| Crystal | Symmetry | System | Functional | Remark | Result |
|---|---|---|---|---|---|
| CaF2 (calcium difluoride) | No. 225 | O_F–O_F complex, charge +1, D2h symmetry, local vibrational mode: the highest of 2, mainly a stretch of O-O | PBEsol at r2SCAN's lattice | - | harm. freq. 1177 1/cm |
| a-InGaZnO (In:Ga:Zn = 1:4:1) | - | O atom (bonded to 1 In, 1 Ga and 1 Zn at 1.81 to 2.17 Å), sample 5, generated by quenching, no defect introduced | r²SCAN | such values missed their lab check; a learned potential made the glass | ¹⁷O QCC (C_Q) -3.72 MHz; asymmetry parameter η of the electric field gradient tensor 0.79 |
| F on O's site in amorphous InGaZnO4 | - | at an O site originally bonded to Ga at 1.84 Å, Ga at 1.88 Å, Zn at 2.03 Å | DD-PBE0 | a learned potential made the glass; not checked against measurements; one site in one model; includes a lasting rearrangement of the glass | Fermi level, counted upwards from the conduction band minimum, at which the ion takes two electrons and parts into a neutral O vacancy and a distant ion (charge +1) 0.01 eV |
| Au(100) + 8.9 F/nm² (adsorbed on the bare surface) | - | reaction HF(g) → F(surface) + 1/2 H2(g), in-plane supercell area: 1.34 nm2 | RPBE//r2SCAN+rVV10 | r2SCAN+rVV10 missed its lab check; a rebuilt layer, which a real surface needn't reach | coverage-averaged reaction energy, 0 → this coverage 1.20 eV |
| HfZrO4 (hafnium zirconate) | No. 7 | Sr_Hf–V_O complex, ordered alloy, lowest-energy configuration for each charge state | DD-r2SCAN | not checked against measurements | trace of the relaxation volume tensor for q = -1, E_F at the VBM 9.7 Å³; relaxation volume in charge state -1 with the Fermi level at the conduction band minimum 7.6 Å³ |
| Si(100)-(2×1), with one OH and one H on each dimer, and every OH on the same side of the row | - | band of the Si-O stretch of O bonded to Hf and Si (mixed with the Hf-O stretch of O bonded to Hf and Si; one mode per cell) at the reacting site before the step O-H* + O-HfCl3* → (O)2HfCl2* + HCl (earlier: HfCl4 binds at O-H and loses Cl as HCl), 1.2 nm² cell | r2SCAN+rVV10 | - | harm. freq. 944 1/cm; harmonic vibrational frequency upon H-to-D isotopic substitution 950 1/cm |
| (0001) surface of β-Si3N4 bearing 6.0 NH2 and 6.0 NH per square nanometer | - | band of the C-C stretch of CH bonded to two C (mixed with the bend of CH bonded to two C; the highest in wavenumber of 3 such; 2 modes per cell) at the reacting site after the step N-H* + SiPh(OMe)3 → N-SiPh(OMe)2* + MeOH, slab model with a cell area of 1.5 nm² | rev-vdW-DF2 | not checked against measurements; the product may have lower forms | out-of-plane IR intensity per cell 0.2 km/mol |
| Al0.75Sc0.25N (wurtzite), Si content 6.25% of cation sites, compensating cation vacancies 2.08% of cation sites | - | Al32Sc12Si3N48 SQS (one configuration), (0001) film strained biaxially by -3%, homogeneous +P to -P or reverse switching through the layered hexagonal structure | HSE06 on r2SCAN+rVV10 geometries | - | calculated energy band gap (at the transition state) 3.29 eV |
| initially bare (110)-oriented rutile TiO2 after a surface uptake of 7.8 × 10¹⁴ HBr/cm² | - | reaction HBr(g) → HBr(surface, split or whole), in-plane supercell area: 1.15 nm2 | rev-vdW-DF2//r2SCAN+rVV10 | not checked against measurements; a rebuilt layer, which a real surface needn't reach; sensitive to the slab's thickness | coverage-averaged reaction energy, 0 → this coverage -0.74 eV; mean reaction energy between 5.2 nm⁻² and this coverage -0.28 eV |
| hydroxylated β-Ga2O3(010) with 5.8 terminal OH nm⁻² plus 5.8 bridging OH nm⁻² | - | reaction O-H* + SiH3(NiPr2) → O-SiH3* + HNiPr2 (first ligand exchange), computational cell spanning 1.37 nm^2 | r2SCAN+rVV10 | other bonds change too | position of the slab's highest filled level on the vacuum scale following the reaction and release of any volatile product -6.95 eV; position of the reacted slab's lowest empty electronic state relative to E_vac after release of any product gas -3.55 eV; μ_after − μ_before for the surface in this step (per cell, outward component, without any gaseous product) -0.04 e Å |
| near-interfacial O vacancy in the am-Al2O3/SnO(001) heterostructure | - | at a depth of 2.6 Å in amorphous Al2O3 from interface 2, 3-fold coordinated by Al | HSE06+D3(BJ) | one site in one model; one charge is only metastable; this method missed its lab check; includes rebonding | 1D configuration coordinate offset ΔQ, charge states +1/0 6.3 amu^½ Å |
| the gas-phase dissociative ionization e⁻ + TaCl(NMe2) → TaCl + NMe2⁺ (rearranged) + 2 e⁻ | - | - | ωB97M-V//ωB97X-D3(BJ) | not checked against measurements; a ground state's spin is unsure; spin-contaminated | thermodynamic threshold (T = 0 K) 9.94 eV |
| WN (tungsten mononitride) | No. 221 | Ir_N | optB86b-vdW on r2SCAN geometries | not checked against measurements | solution energy of Ir relative to bulk Ir and N2 4.28 eV |
| TiN(111) with NH adsorbed at 100% of the lattice positions that the next N atoms would occupy | - | Ti atom (in C9H21O3Ti; bonded to 3 O, and to N of the surface) of the adsorbed product of the step N-H* + Ti(OiPr)4 → N-Ti(OiPr)3* + iPrOH, adsorbed at an areal density of 1.08/nm² | RPBE ΔSCF on r2SCAN+rVV10 geometries | its lab check passed, but had no case like this; an idealized termination; the product may have lower forms; less sure for a transition metal in a compound | Ti 2p3/2 core-level shift with respect to the substrate line 1.23 eV |
| Ge–Si bond cleavage in Ge(SiH3)(OH)F-SiH3 (a cluster model of SiGe) by HF in aqueous solution | - | microsolvated by 3 extra waters, 1 mol/L etchant, associative route | LC-ωPBE-D3(BJ)/SMD//B3LYP-D4 | this method missed its lab check; in ωB97M-V/SMD it lies below a neighboring minimum, so is no barrier from that side | ΔG at 25 °C from the separated reactants to the first transition state (Ge–F bond formation with hydrogen transfer) 28.0 kJ mol⁻¹ |
| polar orthorhombic (Pca21) Hf0.5Zr0.5O2 with La on 6.25% of the cation sites and Cl on 3.12% of the anion sites | - | stress-free, one quasi-random Hf15Zr15La2O62Cl2 cell, uniform polarization reversal with oxygen crossing the cation planes, through Pbcm | r2SCAN+rVV10 | not checked against measurements | switching barrier E_b 105.6 meV per formula unit; end-point energy difference of the switching path (final minus initial) at fixed dopant arrangement 10.7 meV per formula unit; c-axis spontaneous polarization, half the polarization change on switching 59.1 μC/cm² |